| crystal | space group | functional | result |
|---|---|---|---|
| RuRhAl | Cmcm | GGA-PBEsol | crystal density 9.333 g/cc; mean nearest-neighbour distance 2.527 angstrom; lattice constant a 4.255 angstrom; lattice parameter b 8.587 angstrom; lattice constant c 4.498 angstrom; average Rh-site bond length (14 nearest neighbors) 2.785 angstrom |
| Ti-Co-Au compound Ti₄CoAu | P4/mmm, No. 123 | r²SCAN | crystal density 7.891 g/cc; mean nearest-neighbour distance 2.708 angstrom; lattice constant a 2.988 angstrom; lattice constant c 10.55 angstrom; average Co-site bond length (8 nearest neighbors) 2.591 angstrom |